r2SCAN+rVV10 predicts that tetragonal (P42/nmc) HfO2 with Ce on 6.25% of the cation sites (clamped to the polar phase's (001) plane at -2% biaxial strain, in its own lowest orientation, one quasi-random Hf30Ce2O64 cell) (remark: not checked against measurements) has a mean optical permittivity of 4.92. HSE06 ΔSCF on r2SCAN+rVV10 geometries gives a Cl atom (in Cl3Si; bonded to Si; one of 3 alike) of the adsorbed product of the step O-SiMe3* + SiCl4 → O-SiCl3* + SiMe3Cl (earlier: SiMe3(NMe2) binds at O-H and loses NMe2 as HNMe2) on (101) face of alpha-cristobalite SiO2 carrying 4.9 hydroxyls per square nanometre as single silanols (θ = 0.61 nm⁻²) (remark: its lab check passed, but had no case like this; the product may have lower forms) a core-level Cl 2p3/2 binding energy (from the vacuum level of the adsorbate-free surface, calibrated to one measured line) of 206.25 eV. PBEsol ΔSCF on r2SCAN+rVV10 geometries gives a Cl atom (bonded to Si; one of 2 alike) of intact adsorbed Si2Cl6 on am-InGaZnO4 with a surface OH concentration of 6.9 per nm² (θ = 0.86 nm⁻²) (remark: not checked against measurements; one small patch, and a learned potential made the glass; the surface is metastable, as it has a lower form; at best metastable, as a reacted form is lower; a bond of the surface opens) a core-level Cl 2p3/2 binding-energy shift (relative to Cl bonded to Si in gaseous Si2Cl6) of -2.01 eV. LC-ωPBE-D3(BJ)/SMD//B3LYP-D4 predicts that the aqueous reaction H3PO4 + [B(OH)3(OSiH3)]⁻ → [P(O)(OH)2(OB(OH)3)]⁻ + SiH3(OH) (non-ionized species at 1 mol·L⁻¹ in pure water, solvent not modeled explicitly) (remark: checked against only a few measurements) has a Gibbs energy of reaction at 25 °C of -43.8 kJ/mol. transition-state theory on rev-vdW-DF2//r2SCAN+rVV10 predicts that the reaction [CH3S]* + MoO2Cl2 → Cl* + [CH3S]MoO2Cl at a full inhibitor layer of methanethiol (bound by MeSH → CH3S* + ½ H2; 7.8 per nm²), less one molecule per cell, on clean Mo(110) (cell footprint 1.54 nm², gas pressure set to 10 Pa) (remark: not checked against measurements; no saddle was found; the products lie above the transition state; with estimated vibrations) has a log10 of the net rate per site in s⁻¹, ignoring competing reactions (250 °C) of -5.7, a log10 of the net rate per site in s⁻¹, ignoring competing reactions (400 °C) of -0.2 and a log10 of the net rate per site in s⁻¹, ignoring competing reactions (550 °C) of 1.6. RPBE predicts that C diffusion along the coincidence interface of Rh(111) with β-Si3N4(0001) (commensurate 25:3 interface supercell, rotated 30°, Si3N4 strained 2%/2%) (remark: the same calculation in r2SCAN missed its lab check; an idealized interface) has a migration barrier of the interstitial C (along [-101]) of 1.55 eV and a migration barrier of the interstitial C (along [1-21]) of 1.55 eV. B3LYP-D4/C-PCM predicts that water-solvated Ge(OH)3-OSiH3 (reactant, before attack at the bond written as a dash) has a Ge-O distance (bond to the leaving group) of 1.762 Å. ωB97M-V//r2SCAN+rVV10 predicts that the reaction Zn(hfac)2* → Zn vacancy + Zn(hfac)2(g) at a top Zn atom (originally bonded to 5 F) on ZnF2(110) surface (A = 1.65 nm² per surface cell) (remark: not checked against measurements; a state may be metastable; a structure isn't fully relaxed) has a desorption energy of the etch product of 2.66 eV.